Calculated properties

1. silicon-I, substitutional gallium adjacent to substitutional selenium, in its lowest form at each charge: HSE06 change in formation energy at a hydrostatic volume change of -1.5% (charge 0) 66 meV, change in formation energy at a hydrostatic volume change of +1.5% (charge 0) -68 meV, change in formation energy at -2% biaxial strain in the (001) plane in the most favourable orientation (charge 0) 70 meV, change in formation energy at +2% biaxial strain in the (001) plane in the most favourable orientation (charge 0) -160 meV, change in formation energy at -1% strain under uniaxial stress along [110] in the most favourable orientation (charge 0) 9 meV, change in formation energy at +1% strain under uniaxial stress along [110] in the most favourable orientation (charge 0) -51 meV